Simulation summary

At the rev-vdW-DF2 level, monoclinic Sn3GeSe4 (space group Pm) (+0.5% (001) biaxial strain) shows a directionally averaged hole effective mass (harmonic mean) of 0.264 m_0, an E_strain of 0.279 meV atom⁻¹ and a mean in-plane stress σ∥ (positive = tensile) of 0.406 GPa.